DFT results

- SnScO2 (R-3m, #166): r2SCAN reflectance (450 nm) 59 %, reflectance (550 nm) 68 %, reflectance (633 nm) 69 %, reflectance (650 nm) 69 %
- CuPd6Te (C2/m, #12): r2SCAN reflectance (450 nm) 55 %, reflectance (550 nm) 62 %, reflectance (633 nm) 65 %, reflectance (650 nm) 65 %
- CuIr3Rh12 (P4/mmm, #123): r2SCAN reflectance (450 nm) 76 %, reflectance (550 nm) 81 %, reflectance (633 nm) 81 %, reflectance (650 nm) 81 %
- BiRu2Sc (Fm-3m, #225): r2SCAN reflectance (450 nm) 53 %, reflectance (550 nm) 54 %, reflectance (633 nm) 56 %, reflectance (650 nm) 56 %
- ordered LaAu2In0.5Ga1.5 (P-4m2, #115): r2SCAN reflectance (450 nm) 43 %, reflectance (550 nm) 57 %, reflectance (633 nm) 59 %, reflectance (650 nm) 59 %
- Ir3BaSi7 (R-3c, #167): r2SCAN reflectance (450 nm) 47 %, reflectance (550 nm) 45 %, reflectance (633 nm) 43 %, reflectance (650 nm) 43 %
- PtSbP (P2_1/c, #14): r2SCAN reflectance (450 nm) 54 %, reflectance (550 nm) 53 %, reflectance (633 nm) 52 %, reflectance (650 nm) 52 %
- Th11Ru12C18 (I-43m): r2SCAN reflectance (450 nm) 47 %, reflectance (550 nm) 48 %, reflectance (633 nm) 51 %, reflectance (650 nm) 51 %